Simulation summary

NiSi [Pnma], As-H pair (As on Si's site and interstitial H), MnP type structure, 96-site supercell, 2.61 Å apart, sharing 2 host neighbours, H beside 3 Ni and 2 Si | r2SCAN meta-GGA (remark: not checked against measurements) | pair binding energy (positive when binding is favorable) -0.040 eV
the reaction Co(CH3CH(CH3)NCHCNCH(CH3)CH3)* → Co* + CH3CH(CH3)NCHCNCH(CH3)CH3* on Co/Si-terminated CoSi2(110) | r2SCAN+rVV10//rev-vdW-DF2 (remark: this method puts whole depositions too far uphill) | reaction energy at infinite separation of the adsorbed species -0.86 eV
cubic diamond (carbon), B-Sn pair (B_C–Sn_C), charge 0, spin 1/2, about C3v symmetry, nucleus: C with 3 C at 1.50 to 1.51 Å and 1 Sn at 1.89 Å, 3.16 Å from the atom with the most spin, mean of 3 alike | r2SCAN on HSE06 geometries (remark: in a test radical the isotropic part was over 25% off the all-electron value) | A_iso(¹³C) 6.21 MHz | anisotropic ¹³C HFC A_aniso (A∥ = A_iso + 2A_aniso) 4.20 MHz
Ni2Al3 [P-3m1], free-standing 0.47 nm diameter [10-10] nanowire, 9 atoms per repeat, as Al5Ni4 | r2SCAN meta-GGA (remark: not checked against measurements; partly reconstructed from the ideal cut; magnetic here, unlike the bulk, perhaps spuriously) | excess energy with respect to bulk at 0 K with metallic nickel as the reference for surplus atoms 1.487 eV atom⁻¹ | E_excess/A_nominal at 0 K (surplus atoms vs. metallic Ni) 2.09 J/m^2